Q: What does LDA (VWN) give for AlBP₂ (space group P4̄m2) (uniaxial strain ε = -1% along [100])?
A: The calculated smallest direct gap is 0.521 eV.

Task: estimate the B3LYP result for rock-salt FNa (space group Fm3̄m) (at p = 1.5 GPa).
Answer: calculated smallest direct gap 8.855 eV
As measured, FNa (Fm-3m) at ambient pressure has a band gap of 11.0 eV.